- amorphous InZnO_x (In/Zn = 1/3), 81 O atoms, defect-free, melt-quenched sample 5: LAK on r2SCAN geometries (remark: such values missed their lab check; a learned potential made the glass) mean absolute ¹⁷O quadrupolar coupling constant C_Q over all sites 2.25 MHz, site-averaged magnitude of the ¹⁷O NMR quadrupolar coupling C_Q (9 sites with 3 metal atoms in the first coordination shell) 3.66 MHz, site-averaged magnitude of the ¹⁷O NMR quadrupolar coupling C_Q (68 sites with 4 metal atoms in the first coordination shell) 2.07 MHz, site-averaged magnitude of the ¹⁷O NMR quadrupolar coupling C_Q (4 sites with 5 metal atoms in the first coordination shell) 2.11 MHz
- amorphous GaZnO_x (Ga/Zn = 5/1), 102 O atoms, defect-free, melt-quenched sample 4: r2SCAN with semicore states (remark: such values missed their lab check; a learned potential made the glass) mean absolute ¹⁷O quadrupolar coupling constant C_Q over all sites 4.78 MHz, site-averaged magnitude of the ¹⁷O NMR quadrupolar coupling C_Q (86 sites with 3 metal atoms in the first coordination shell) 5.10 MHz, site-averaged magnitude of the ¹⁷O NMR quadrupolar coupling C_Q (15 sites with 4 metal atoms in the first coordination shell) 2.95 MHz
- amorphous indium gallium zinc oxide with an atomic ratio of In:Ga:Zn = 1:2:1, 99 O atoms, defect-free, melt-quenched sample 8: r2SCAN with semicore states (remark: such values missed their lab check; a learned potential made the glass) mean absolute ¹⁷O quadrupolar coupling constant C_Q over all sites 3.94 MHz, site-averaged magnitude of the ¹⁷O NMR quadrupolar coupling C_Q (55 sites with 3 metal atoms in the first coordination shell) 5.08 MHz, site-averaged magnitude of the ¹⁷O NMR quadrupolar coupling C_Q (43 sites with 4 metal atoms in the first coordination shell) 2.48 MHz
- amorphous indium gallium zinc oxide with an atomic ratio of In:Ga:Zn = 3:2:1, 102 O atoms, defect-free, melt-quenched sample 4: r2SCAN with semicore states (remark: such values missed their lab check; a learned potential made the glass) mean absolute ¹⁷O quadrupolar coupling constant C_Q over all sites 3.73 MHz, site-averaged magnitude of the ¹⁷O NMR quadrupolar coupling C_Q (46 sites with 3 metal atoms in the first coordination shell) 4.80 MHz, site-averaged magnitude of the ¹⁷O NMR quadrupolar coupling C_Q (55 sites with 4 metal atoms in the first coordination shell) 2.85 MHz
- amorphous indium gallium zinc oxide with an atomic ratio of In:Ga:Zn = 2:1:2, 91 O atoms, defect-free, melt-quenched sample 5: LAK on r2SCAN geometries (remark: such values missed their lab check; a learned potential made the glass) mean absolute ¹⁷O quadrupolar coupling constant C_Q over all sites 3.20 MHz, site-averaged magnitude of the ¹⁷O NMR quadrupolar coupling C_Q (38 sites with 3 metal atoms in the first coordination shell) 4.23 MHz, site-averaged magnitude of the ¹⁷O NMR quadrupolar coupling C_Q (53 sites with 4 metal atoms in the first coordination shell) 2.46 MHz
- amorphous InGaO_x (In/Ga = 1/2), 108 O atoms, defect-free, melt-quenched sample 6: r2SCAN with semicore states (remark: such values missed their lab check; a learned potential made the glass) mean absolute ¹⁷O quadrupolar coupling constant C_Q over all sites 4.66 MHz, site-averaged magnitude of the ¹⁷O NMR quadrupolar coupling C_Q (84 sites with 3 metal atoms in the first coordination shell) 5.13 MHz, site-averaged magnitude of the ¹⁷O NMR quadrupolar coupling C_Q (22 sites with 4 metal atoms in the first coordination shell) 2.77 MHz
- amorphous indium gallium zinc oxide with an atomic ratio of In:Ga:Zn = 2:1:3, 90 O atoms, defect-free, melt-quenched sample 4: LAK on r2SCAN geometries (remark: such values missed their lab check; a learned potential made the glass) mean absolute ¹⁷O quadrupolar coupling constant C_Q over all sites 2.97 MHz, site-averaged magnitude of the ¹⁷O NMR quadrupolar coupling C_Q (28 sites with 3 metal atoms in the first coordination shell) 4.15 MHz, site-averaged magnitude of the ¹⁷O NMR quadrupolar coupling C_Q (59 sites with 4 metal atoms in the first coordination shell) 2.47 MHz, site-averaged magnitude of the ¹⁷O NMR quadrupolar coupling C_Q (3 sites with 5 metal atoms in the first coordination shell) 1.92 MHz